First-principles data

1. Mg3Co3MnO8 (R-3m): PBE+U net magnetic moment μ 0.40 μB/atom